We ran LAK on r2SCAN geometries on an In atom (bonded to 5 O; 2.92 Å from the defect) at an O vacancy holding one H (charge +1; as H on metal; the missing O was bonded to 1 In and 2 Ga; nearest metals Ga at 1.9 Å, Ga at 2.5 Å, In at 2.6 Å, In at 2.9 Å and Ga at 3.6 Å) in a-InGaO (In:Ga = 2:1) (remark: such values missed their lab check, which had only other elements; a learned potential made the glass; the sign means little, as η is near 1) and found that its C_Q(¹¹⁵In) is 230 MHz.

When V_As near the HfO2/GaAs(001) interface (Ga-terminated GaAs) (depth 4.7 Å into GaAs from interface 1 (top cation-terminated GaAs(001)/HfO2 interface), bonded to 4 Ga) is calculated with HSE06 (remark: one site in one model; a metastable level; the defect moves or rebonds away from this site; not converged with the cell's size; this method missed its lab check), the (-2/-3) charge transition level above the a-HfO2 VBM is 2.99 eV and the (-2/-3) charge transition level below the CBM of amorphous HfO2 is 2.56 eV.

When an O atom (neighbours Zn at 2.05 Å (which has 4 O), In at 2.14 Å (6 O), In at 2.15 Å (5 O), In at 2.18 Å (6 O)) in amorphous In-Ga-Zn-O (In:Ga:Zn = 2:2:1) (pristine, quenched model 8, 1 eV broadening, energies calibrated against the measured ZnO peak) is calculated with r2SCAN with half a core hole (remark: such values missed their lab check; a learned potential made the glass), the O K-edge XANES onset energy at σ = 0.25 Mb is 531.65 eV, the O K-edge XAS centroid (528–548 eV) is 538.60 eV, the energy of the 1st of 2 peaks in the oxygen K-edge X-ray absorption spectrum is 534.0 eV and the O K-edge photoabsorption peak location (no. 2 of 2) is 539.1 eV.

We ran optB88-vdW//rev-vdW-DF2 on the step BH3* → BH2* + H* on hfac-precovered Ir(211) (1.6 hfac/nm²) (1.82 nm² cell, hfac: hexafluoroacetylacetonate) (remark: the same calculation in rev-vdW-DF2 missed its lab check on clean surfaces' barriers; an adsorbed state may be short-lived; no saddle, as the path falls straight to the products; a reactant or product has no intact minimum; further bonds break past the saddle) and found that its proposed-path E_max relative to infinitely separated product adsorbates is 0.23 eV.

When adsorbed atomic C on the (111) surface of cobalt (space group Fm-3m) (close-packed B step (triangular riser) of the non-reconstructed (332) vicinal face, 11.3 Å terrace width, C line density 1 per 7.3 Å of step) is calculated with r2SCAN+rVV10 on rescaled PBEsol geometries (remark: this method missed its lab check; a single point with large forces left, so relaxing it would change the energy), the terrace-to-step segregation energy (lowest-energy site on each, positive for enrichment at steps) is 0.61 eV, the shift in step-edge energy per unit length for terrace-to-step transfer of carbon is -81 meV/Å, the base-10 logarithm of the occupation of the most favourable step site relative to the most favourable terrace site (dilute Boltzmann approximation, 25 °C) is 10.2, the base-10 logarithm of the occupation of the most favourable step site relative to the most favourable terrace site (dilute Boltzmann approximation, 200 °C) is 6.4 and the base-10 logarithm of the occupation of the most favourable step site relative to the most favourable terrace site (dilute Boltzmann approximation, 400 °C) is 4.5.

When an O atom (neighbours Zn at 1.93 Å (which has 4 O), Zn at 1.97 Å (4 O), In at 2.15 Å (5 O), In at 2.24 Å (6 O)) in a-InZnO (In:Zn = 1:3) (pristine, quenched model 6, 1 eV broadening, energies calibrated against the measured ZnO peak) is calculated with r2SCAN with half a core hole (remark: not checked against measurements; a learned potential made the glass), the absolute height of the 1st of 3 peaks in the oxygen K-edge absorption spectrum is 1.24 Mb, the maximum cross-section σ_max of O K-edge absorption peak 2 of 3 is 1.17 Mb and the maximum cross-section of the 3rd of 3 peaks in the O K-edge absorption spectrum is 0.38 Mb.

We ran ωB97M-V//ωB97X-D3(BJ) on gaseous Cr(CO)5(CNMe) (name: pentacarbonyl(methyl isocyanide)chromium) and found that its Cr 3d contribution to the orbital from which the electron is removed in vertical ionisation is 68 %, its O 2p contribution to the orbital from which the electron is removed in vertical ionisation is 15 %, its C 2p contribution to the orbital from which the electron is removed in vertical ionisation is 11 %, its N 2p contribution to the orbital from which the electron is removed in vertical ionisation is 4 % and its root-mean-square radius of the orbital emptied on vertical ionisation is 1.8 Å.

When the magnesium-containing Σ = 5 (001) twist boundary in face-centred cubic Rh (GB solute coverage = 1.38 atoms nm⁻²) is calculated with PBEsol (remark: the same calculation in r2SCAN missed its lab check), the energy change on moving the solute from its most stable bulk Rh site to the most stable segregation site (negative if bound) is -0.49 eV.

We ran HSE06 on a pair made of a hafnium-for-aluminum substitution and a lanthanum-for-aluminum substitution (HfAl–LaAl) in α-aluminum oxide (space group R-3c) (charge +2, spin 1/2, about C1 symmetry, nucleus: O with 4 Al at 1.85 to 1.97 Å, 2.58 Å from the atom with the most spin) and found that its p-projected spin magnetization within the atom's PAW sphere is 0.023 electrons.

When the protolytic elimination of HF from SiF4 + HN(CH3)2 to form SiF3N(CH3)2 in the gas phase is calculated with transition-state theory with Eckart tunneling on ωB97M-V//ωB97X-D3(BJ) (remark: this method missed its lab check on rates), the decadic logarithm of the reaction rate constant in cm³ per molecule per second at 100 °C in the high-pressure limit is -25.9, the decadic logarithm of the reaction rate constant in cm³ per molecule per second at 200 °C in the high-pressure limit is -23.4, the decadic logarithm of the reaction rate constant in cm³ per molecule per second at 300 °C in the high-pressure limit is -21.7 and the decadic logarithm of the reaction rate constant in cm³ per molecule per second at 400 °C in the high-pressure limit is -20.5.

We ran HSE06 ΔSCF on r2SCAN+rVV10 geometries on a surface Hf atom (bonded to 6 O, and to N of the adsorbate; 3.2 Å below the adsorbate-free surface's top heavy atom) beside intact adsorbed SiH3(NMe2) on non-crystalline HfO2 carrying 6.7 OH per nm² of surface (surface coverage 0.84 nm⁻²) (remark: its lab check passed, but had no case like this; one small patch, and a learned potential made the glass; its calibration, in a metal, may not carry over; less sure for a transition metal in a compound) and found that its BE(Hf 4f7/2) relative to E_vac of the surface prior to adsorption (single-line experimental calibration) is 20.76 eV.

When the reaction OH(surface) + HBr(g) → Br(surface) + H2O(g) on rearranged form of hydroxylated tetragonal SrTiO3(001), SrO-ended, with OH that bridge two Sr and lattice OH, after replacing 6.6 OH per nm² by Br (1.21 nm² cell) is calculated with rev-vdW-DF2//r2SCAN+rVV10 (remark: not checked against measurements; a rebuilt layer, which a real surface needn't reach), the mean reaction energy between zero coverage and this coverage is -0.65 eV and the avg. reaction energy, initial coverage 5.0 nm⁻², final coverage as stated is -0.26 eV.